First-principles data

formula, space group, functional, result
UBrF2, Cmcm, r²SCAN+U, Bader volume averaged over U sites 19.3 Å^3; Bader volume averaged over Br sites 33.9 Å^3; Bader volume averaged over F sites 13.1 Å^3
Sr3Pd3Ga2, Pnma, r²SCAN, Bader volume averaged over Sr sites 20.7 Å^3; Bader volume averaged over Pd sites 30.4 Å^3; Bader volume averaged over Ga sites 21.2 Å^3
Sr3Ir4Zn4, I-43m, r²SCAN, Bader volume averaged over Sr sites 19.8 Å^3; Bader volume averaged over Ir sites 24.8 Å^3; Bader volume averaged over Zn sites 18.8 Å^3
YAgAuZn, F-43m, r²SCAN, Bader volume averaged over Y sites 14.4 Å^3; Bader volume averaged over Ag sites 21.5 Å^3; Bader volume averaged over Au sites 25.8 Å^3; Bader volume averaged over Zn sites 16.1 Å^3
Y3Ir2Zn9, Immm, r²SCAN, Bader volume averaged over Y sites 15.5 Å^3; Bader volume averaged over Ir sites 23.2 Å^3; Bader volume averaged over Zn sites 16.4 Å^3
Ta6VOs, I4/mmm, r²SCAN, Bader volume averaged over Ta sites 16.8 Å^3; Bader volume averaged over V sites 11.9 Å^3; Bader volume averaged over Os sites 22.6 Å^3
Zr2AsTe, P63/mmc, r²SCAN, Bader volume averaged over Zr sites 15.5 Å^3; Bader volume averaged over As sites 26.1 Å^3; Bader volume averaged over Te sites 33.9 Å^3
Na3VS4, P-421c, r²SCAN, Bader volume averaged over Na sites 9.8 Å^3; Bader volume averaged over V sites 9.7 Å^3; Bader volume averaged over S sites 35.2 Å^3
K5NaH6, C2/m, r²SCAN, Bader volume averaged over K sites 23.5 Å^3; Bader volume averaged over Na sites 11.6 Å^3; Bader volume averaged over H sites 20.7 Å^3
CaHf2Ir3, P4/mmm, r²SCAN, Bader volume averaged over Ca sites 12.9 Å^3; Bader volume averaged over Hf sites 11.9 Å^3; Bader volume averaged over Ir sites 24.6 Å^3
cobalt distannide, C2/m, r²SCAN, Bader volume averaged over Co sites 13.9 Å^3; Bader volume averaged over Sn sites 23.6 Å^3
Ag2CuSn, F-43m, r²SCAN, Bader volume averaged over Ag sites 17.5 Å^3; Bader volume averaged over Cu sites 14.3 Å^3; Bader volume averaged over Sn sites 20.4 Å^3
CaBi2O5, P21/c, r²SCAN, Bader volume averaged over Ca sites 12.6 Å^3; Bader volume averaged over Bi sites 19.0 Å^3; Bader volume averaged over O sites 18.6 Å^3
Na4Cr3NpS8, R-3m, r²SCAN, Bader volume averaged over Na sites 9.1 Å^3; Bader volume averaged over Cr sites 10.4 Å^3; Bader volume averaged over Np sites 18.9 Å^3; Bader volume averaged over S sites 28.0 Å^3
Mg7Zn2In2, C2/m, r²SCAN, Bader volume averaged over Mg sites 10.0 Å^3; Bader volume averaged over Zn sites 43.2 Å^3; Bader volume averaged over In sites 38.4 Å^3
LiMg2AtO6, R3, r²SCAN, Bader volume averaged over Li sites 3.3 Å^3; Bader volume averaged over Mg sites 4.8 Å^3; Bader volume averaged over At sites 11.3 Å^3; Bader volume averaged over O sites 14.9 Å^3